F_O-Fe_Ga in monoclinic Ga2O3 (lowest-energy configuration for each charge state) was studied in r2SCAN meta-GGA (remark: not checked against measurements), where its E(0/1+) - E_VBM equals 2.47 eV, its dε(+1/0)/dP, referenced to the VBM equals 14 meV/GPa and its shift per unit pressure of the (+1/0) trap depth measured from the conduction band edge, EC − ET equals 31 meV/GPa.